First-principles data

Calculations on BiPd₄Pt₄ in I4/mmm, tetragonal with rev-vdW-DF2 (remark: doubtful: it includes the strain energy of another functional's geometry) yield a formation energy from the elements of -0.02 eV per atom.

With DFT (r2SCAN), we obtain for BaSr(110) surface in I4₁/amd, tetragonal (10.1 Å thick film) an average nearest-neighbor distance of 4.170 Å, an extent of the slab's atomic coordinates along the surface normal of 6.904 Å and a minimum interatomic distance of 4.134 Å.

With DFT (PBEsol), we obtain for a thin (010)-oriented layer of Ag₃O₄ (around 9 angstroms thick, outermost oxygen swapped out for sulfur) an E_vac − E_F of 5.75 eV.

Calculations on the (100) surface of CsKS in P4/nmm (10.1 Å film) with hybrid DFT (HSE06) yield a computed E_gap of 2.46 eV.

With rigid-ion Morse (force field), we obtain for Ge₃Mg₂O₈ in P6₃mc, hexagonal a shear modulus (VRH average) of 67.46 GPa, a modulus of elasticity (Hill average) of 178.4 GPa, an elastic constant C11 of 359.0 GPa, an elastic constant C12 of 136.0 GPa, an elastic constant C13 of 96.33 GPa and an elastic constant C33 of 205.4 GPa.

Calculations on Al₆NiRu₃ in Amm2, orthorhombic with WC yield a density of states within about 0.4 eV of the Fermi energy of 0.339 states/eV per atom.

With HSE12, we obtain for AlLa₂Pt(11-20) surface in R3m, rhombohedral (11.3 Å thick film) a density of states within about 0.2 eV of the Fermi energy of 0.615 states/eV per atom.

Calculations on a 2D sheet of SSb₂Te₂ in P2/m, monoclinic (layer count 3) with SG4 yield a VBM depth below vacuum of 4.87 eV.